According to r2SCAN, a (103)-oriented surface of Ba2Pd3PtTl2In2 (Pm, #6) has an E_surf of 0.73 J/m².
According to r2SCAN, the (0001) surface of Cu19As2 (P-3) has an E_surf of 1.05 J/m².